Simulation summary

Task: estimate the r2SCAN molecular dynamics result for the recoil ejection of Hf from the surface of rearranged form of bare monoclinic HfO2(001), then modified (O replaced by 2 Br: 0.9 per nm²) (kick along the outward normal to the Hf atom, which has 5 Hf-O and 1 Hf-Br bonds to the surface and lies 1.92 Å below the highest atom, 1.06 nm² cell at 0 K, one trajectory after a recoil of 14.96 eV, the departing fragment being the kicked atoms with any ligands that hung on them, less any that have broken away) (remark: may be off, as the trajectory didn't conserve energy well).
Answer: greatest force pulling the departing fragment back 7.08 eV/Å and rise of the departing fragment at the greatest force 2.49 Å

Q: What does transition-state theory on HSE06-D3(BJ)//r2SCAN+rVV10 give for the reaction O-AlMe(OiPr)* + N2H4 → O-Al(OiPr)(NHNH2)* + CH4 (co-reactant's ligand exchange; following O-H* + AlMe2(OiPr) → O-AlMe(OiPr)* + CH4; the grafted Al is bonded to one O and one OH of the surface) on hydroxylated α-cristobalite SiO2(101) (single silanols, 4.9 OH/nm²) (simulation cell of area 1.63 nm²) (remark: r2SCAN+rVV10 missed its lab check on barriers)?
A: The log10 of the rate of crossing the barrier in s⁻¹ (from the gas at 1 Torr, per free site, 200 °C) is -4.5, the log10 of the rate of crossing the barrier in s⁻¹ (from the gas at 1 Torr, per free site, 300 °C) is -3.5, the log10 of the rate of crossing the barrier in s⁻¹ (from the gas at 1 Torr, per free site, 400 °C) is -2.7, the log10 of the rate constant of crossing the barrier in s⁻¹ (from the adsorbed state, 100 °C) is -6.3, the log10 of the rate constant of crossing the barrier in s⁻¹ (from the adsorbed state, 200 °C) is -2.3 and the log10 of the rate constant of crossing the barrier in s⁻¹ (from the adsorbed state, 300 °C) is 0.3.

Task: estimate the binary-encounter-Bethe (BEB) theory on G0W0 levels//ωB97X-D3(BJ) result for gaseous ZnEt2(AsH3) (name: (arsine)diethylzinc) (remark: not checked against measurements).
Answer: total electron-impact ionization cross section at 70 eV 21.1 Å², total electron-impact ionization cross section at 100 eV 20.4 Å², total electron-impact ionization cross section at 200 eV 16.3 Å², total electron-impact ionization cross section at 500 eV 9.79 Å² and total electron-impact ionization cross section at 1000 eV 6.05 Å²

Task: estimate the binary-encounter-Bethe (BEB) theory on Hartree-Fock orbitals with an ωB97M-V threshold result for gaseous Cu(hfac)(vtms) (name: (hexafluoroacetylacetonato)(vinyltrimethylsilane)copper) (remark: not checked against measurements; its ionization threshold is unsure).
Answer: total electron-impact ionization cross section at 10 eV 0.0802 Å²

Task: estimate the RPBE ΔSCF on r2SCAN+rVV10 geometries result for a surface Ta atom (bonded to 5 N, and to O of the adsorbate; 0.4 Å below the adsorbate-free surface's top heavy atom) beside reacted SiMe3(OMe) (split into C3H9Si (on N) and CH3O (on Ta)) on distorted cubic TaN(100) without adsorbates (0.65 nm⁻² coverage) (remark: its lab check passed, but had no case like this; the thin slab distorts; the surface is metastable, as it has a lower form; the slab is probably too thin, so it may be 0.4 eV off; its calibration, in a metal, may not carry over; other products may be lower).
Answer: core-level Ta 4f7/2 binding energy (from the Fermi level, calibrated to one measured line) 24.06 eV

Task: estimate the r2SCAN+rVV10 result for an N atom (bonded to 2 C and Zr; N-C 1.45 Å, N-Zr 2.06 Å) of intact adsorbed Zr(NEtMe)4 on bare Cu(111) (coverage 0.67 per nm²).
Answer: height above the adsorbate-free surface's top heavy atom 3.0 Å

Task: estimate the PBEsol on r2SCAN+rVV10 geometries result for a wurtzite-phase Al0.86Sc0.14N (0001) layer between two grounded Ta-terminated TaN (111) contacts (thickness = 8 cation planes, lower-concentration cation in ordered zigzag chains, misfit strain applied to the rock-salt TaN electrodes, abrupt interfaces and a single domain assumed) (remark: not checked against measurements; an electrode reconstructed).
Answer: out-of-plane electric field in the film (negative if it opposes the polarization) 1.0 MV/cm

Q: What does r2SCAN meta-GGA give for gallium-site titanium next to a gallium-site vacancy (TiGa–VGa) in beta-gallium oxide (charge -2, on the Ga site with 4 O at 1.84 to 1.87 Å, atom: Ti with 6 O at 1.92 to 1.99 Å, part of the defect)?
A: The Bader charge of Ti (ground state) is 2.33 e.

Task: estimate the HSE06 on r2SCAN geometries result for a Zn atom (bonded to 4 O at 1.93 to 2.02 Å) in amorphous In-Zn oxide (In:Zn = 1:2) (defect-free, quenched sample 4) (remark: such values missed their lab check; a learned potential made the glass).
Answer: quadrupole coupling C_Q of ⁶⁷Zn 13.8 MHz

Q: What does HSE06 on r2SCAN geometries give for an In atom (bonded to 5 O; to 6 O without the defect; 2.75 Å from the defect) at interstitial H (charge -1; as a hydroxyl; nearest metals Ga at 2.4 Å, In at 2.5 Å, In at 2.7 Å, In at 2.7 Å and In at 2.8 Å) in indium gallium oxide (amorphous, 2 In per 1 Ga) (remark: such values missed their lab check, which had only other elements; a learned potential made the glass; metals trap two of the electrons, and in HSE06 such forms are almost never as stable as charge +1)?
A: The quadrupole coupling C_Q of ¹¹⁵In is 200 MHz.

Task: estimate the DFT (PBEsol) result for Mo_2 cluster on graphene (most stable structure located, not reacted with the substrate) (remark: the same calculation in r2SCAN+rVV10 missed its lab check; the program warned about an electronic state).
Answer: binding energy per atom against isolated adatoms (positive if bound) 1.82 eV and energy to detach one atom as an isolated adatom 3.63 eV

Task: estimate the DD-PBE0 + transition-state theory with r2SCAN prefactors result for O interstitial in an amorphous In-Zn mixed oxide (In:Zn = 1:5 by moles of metal) (mean of the values at the individual sites) (remark: a learned potential made the glass; not checked against measurements; it may sooner change its charge at most sites; a lower hop is often missed).
Answer: log10 of the lowest-barrier hop's rate per second (charge -2, the spare oxide ion moves on, at 100 °C) -2.6, log10 of the lowest-barrier hop's rate per second (charge -2, the spare oxide ion moves on, at 250 °C) 1.9 and log10 of the lowest-barrier hop's rate per second (charge -2, the spare oxide ion moves on, at 400 °C) 4.3

Q: What does HSE06 hybrid DFT give for oxygen-site nitrogen next to magnesium-site sodium (NO–NaMg) in MgO (magnesium oxide) (charge +3, spin 1/2, about C1 symmetry, nucleus: O with 6 Mg at 1.89 to 2.22 Å, 2.98 Å from the atom with the most spin)?
A: The isotropic ¹⁷O hyperfine coupling a is -0.76 MHz, the axial ¹⁷O hyperfine coupling b (A∥ = a + 2b) is -1.35 MHz, the quadrupole coupling eQVzz/h of ¹⁷O is 0.42 MHz, the field-gradient asymmetry η is 0.58, the net spin on the atom (in its Voronoi cell) is 0.006 electrons and the net p spin on the atom (in its PAW sphere) is 0.005 electrons.

Q: What does DLPNO-CCSD(T)/CBS//B3LYP-D4 plus ωB97M-V/SMD solvation give for Si-C cleavage by HF(aq) in Si(OH)3-CH2SiH3 (cluster model for SiC or SiCO) (associative alternative to the lowest reaction path identified, at 1 M etchant with 3 more explicit waters) (remark: this method missed its lab check)?
A: The Gibbs energy barrier at 25 °C (largest rise from the reactants or any minimum reached first) is 170.2 kJ/mol.

Task: estimate the LAK on r2SCAN geometries result for a Zn atom (bonded to 4 O; 3.61 Å from the defect) at interstitial H (charge -1; as a hydroxyl; nearest metals Zn at 2.4 Å, Ga at 2.6 Å, Zn at 2.6 Å, Ga at 2.7 Å and Zn at 2.8 Å) in amorphous 1:1:4 indium-gallium-zinc oxide (remark: such values missed their lab check; a learned potential made the glass; the structure isn't a minimum in HSE06; it may ionize in a larger cell; metals trap two of the electrons, and in HSE06 such forms are almost never as stable as charge +1; includes a lasting rearrangement of the glass).
Answer: quadrupole coupling C_Q of ⁶⁷Zn 40.4 MHz

Q: What does HISS give for a regular Si-Si bond with added Cl near the interface of SiO2 on Si(001) (model 2) (1.9 Å into the Si from interface 1) (remark: one site in one model; the passivant doesn't stay bonded at the defect; the defect moves or rebonds away from this site; its rebonding leaves an atom further out short of a bond; the same calculation in HSE06 missed its lab check)?
A: The transition level above valence band of Si (0/-1) is 0.92 eV.

Task: estimate the DD-PBE0 on r2SCAN geometries result for low-density a-SiO2 with one extra Ni atom (q = +2, EF = Eg/2 above the VBM, average of the lowest-energy sites of all cells) (remark: not checked against measurements; the glass is a bond-switching model).
Answer: solution energy (against a free Ni atom) -1.39 eV

Q: What does RPBE at r2SCAN's lattice give for silicon-site aluminum next to oxygen-site fluorine (AlSi–FO) in hafnon (hafnium silicate) (charge 0, Cs symmetry, local vibrational mode: the only one, in a phonon gap) (remark: its lab check passed, but had no case like this; may lie within the host's longitudinal optical band)?
A: The harmonic wavenumber is 575 cm-1.

Task: estimate the r2SCAN molecular dynamics result for the recoil ejection of Si from the surface of Si(111), with one OH on each top Si atom (kick along the outward normal to the Si atom, which has 4 Si-Si bonds to the surface and lies 2.92 Å below the highest atom, 1.15 nm² cell at 0 K, one trajectory after a recoil of 13.62 eV).
Answer: rise of the Si (at 52.84 fs) 3.56 Å, rise of the Si (at 64.84 fs) 4.04 Å, rise of the Si (at 79.84 fs) 4.53 Å, rise of the Si (at 97.84 fs) 5.01 Å and rise of the Si (at 120.34 fs) 5.51 Å

Q: What does HISS give for aluminum-site mercury (HgAl) in α-alumina (R-3c, rhombohedral) (spin-polarized, total moment 1 μB at charge state 0 and 0 μB at charge state -1) (remark: such values missed their lab check)?
A: The relaxation energy (charge 0, from the geometry of charge -1) is 1.26 eV, the Huang Rhys factor (charge 0, from the geometry of charge -1) is 43, the effective phonon energy (charge 0, along the 0/-1 configuration coordinate) is 22 meV, the relaxation energy (charge -1, from the geometry of charge 0) is 1.43 eV, the Huang Rhys factor (charge -1, from the geometry of charge 0) is 53 and the effective phonon energy (charge -1, along the 0/-1 configuration coordinate) is 21 meV.

Task: estimate the DFT-LDA result for AlN:Li,Si (4.17 and 8.33 cat%, respectively), layered hexagonal structure with the layers fixed flat (stress-free, Al42Si4Li2N48 SQS supercell, one configuration) (remark: not checked against measurements).
Answer: lattice constant a 3.269 Å and lattice constant c 4.087 Å

Task: estimate the HSE06 on r2SCAN geometries result for cubic ZnTe (zinc telluride) (F-43m, cubic) (sheared along [-1-12] on (111), cell otherwise free to relax) (remark: on a coarse k-mesh that may miss the band edges).
Answer: band gap (at r2SCAN's highest stress) 0.71 eV

Q: What does RPBE//rev-vdW-DF2 give for the reaction Zr(N(CH3)2)2* + H* → Zr(N(CH3)2)* + HN(CH3)2* on Al-terminated D023-ZrAl3(110) (remark: the saddle is only one stage's, and another may be higher; DFT didn't follow the whole path)?
A: The activation barrier from the separately adsorbed reactants is 0.97 eV.

Q: What does r2SCAN with half a core hole give for an O atom (neighbours Ga at 1.83 Å (which has 4 O), Zn at 1.90 Å (4 O), Zn at 1.96 Å (5 O)) in gallium zinc oxide (amorphous, 1 Ga per 2 Zn) (quenched sample no. 3, free of defects, convolved with a 1 eV broadening function, energies calibrated on the observed peak of ZnO) (remark: not checked against measurements; a learned potential made the glass)?
A: The peak cross-section of the O K-edge absorption (1st of 2 peaks) is 1.39 Mb and the peak cross-section of the O K-edge absorption (2nd of 2 peaks) is 0.65 Mb.